Simulation summary

ωB97M-V//ωB97X-D3(BJ) gives gaseous SeCl(NEt2) (name: chloro(diethylamido)selenium) a Cl 3p share of the extra electron's orbital in the fragmented anion of 96 % and a root-mean-square radius of the extra electron's orbital in the fragmented anion of 1.4 Å.